Computed values

HfZrS2Te2 (Pm, no. 6)
functional: DFT (LDA)
remark: doubtful: it includes the strain energy of another functional's geometry
heat of formation: -1.25 eV/atom

VGe2Sb (R3m, no. 160)
functional: PET-MAD-S 1.6 (machine-learned potential)
heat of formation: 0.26 eV/atom

IrRhPt2O8 (Immm, no. 71)
functional: MACE-MPA-0 (machine-learned potential)
heat of formation: -0.78 eV/atom

ordered In0.5Ga0.5Se (P6_3mc, no. 186)
functional: PET-MAD-S 1.6+D3(BJ) (machine-learned potential)
heat of formation: -0.65 eV/atom

CoNi2Si6 (P-3m1, no. 164)
functional: DFT-PBE
remark: doubtful: it includes the strain energy of another functional's geometry
heat of formation: -0.38 eV/atom

ordered Hf0.5Zr0.5Se2 (C2/m, no. 12)
functional: rev-vdW-DF2
remark: doubtful: it includes the strain energy of another functional's geometry
heat of formation: -1.38 eV/atom

Ga6N5As (P3m1, no. 156)
functional: DFT (LDA)
remark: doubtful: it includes the strain energy of another functional's geometry
heat of formation: -0.54 eV/atom

chalcopyrite magnesium silicon arsenide (I-42d, no. 122)
functional: SevenNet-0 (machine-learned potential)
heat of formation: -0.32 eV/atom

WMoSO3, sheet
functional: DFT-PBEsol
heat of formation: -1.71 eV/atom

SrPbHfTiO6 (Pmmm, no. 47)
functional: DFT-PBEsol
heat of formation: -2.94 eV/atom

ordered ThAs0.75P0.25 (Im-3m, no. 229)
functional: DFT-PBEsol
heat of formation: -1.17 eV/atom

VCoNiSi3 (R3m, no. 160)
functional: DFT-PBE
remark: doubtful: it includes the strain energy of another functional's geometry
heat of formation: -0.42 eV/atom

GaAlN2 (Cm)
functional: revPBE+D3
remark: doubtful: it includes the strain energy of another functional's geometry
heat of formation: -1.07 eV/atom

titanium dioxide(B) (C2/m, no. 12)
functional: DFT (LDA)
remark: doubtful: it includes the strain energy of another functional's geometry
heat of formation: -3.37 eV/atom
experiment: TiO2 (tetragonal (γ)): formation enthalpy = -944 kJ/mol (298 K)

Ag3Cu3Sn2 (Pm, no. 6)
functional: DFT-r2SCAN
heat of formation: 0.08 eV/atom

LiBeIrCu (F-43m, no. 216)
functional: DFT-PBE
remark: doubtful: it includes the strain energy of another functional's geometry
heat of formation: -0.20 eV/atom